Simulation summary

r2SCAN on HSE06 geometries gives interstitial F next to interstitial H in monoclinic ZrO2 in P21/c (charge +1, spin 1/2, about C1 symmetry, nucleus: Zr with 7 O at 2.05 to 2.28 Å, 4.29 Å from the atom with the most spin) (remark: the isotropic part is numerically unsure by about 3 MHz; the isotropic part lacks core polarization; in a test radical the isotropic part was over 25% off the all-electron value) a ⁹¹Zr Fermi contact term A_iso of -9.58 MHz.